Calculated properties

r2SCAN+U predicts that orthorhombic BaNiF₄ (space group Cmc2₁, no. 36) (calculated at 300 K) has an ω at 50% κph accumulation (100 nm grains) of 50 cm-1 and an ω at 90% κph accumulation (100 nm grains) of 231 cm-1. r²SCAN gives Cu2Mg(PO4)2 (space group P1) (at 300 K) an ω at 50% κph accumulation (100 nm grains) of 82 cm-1 and an ω at 90% κph accumulation (100 nm grains) of 212 cm-1. r2SCAN+U predicts that MgNiF5 (space group P21/c) (at 300 K) has an ω at 50% κph accumulation (100 nm grains) of 70 cm-1 and an ω at 90% κph accumulation (100 nm grains) of 234 cm-1. r2SCAN+rVV10 predicts that orthorhombic CsNdCdTe₃ (space group Cmcm, no. 63) (calculated at 300 K) has an ω at 50% κph accumulation (100 nm grains) of 33 cm-1 and an ω at 90% κph accumulation (100 nm grains) of 89 cm-1.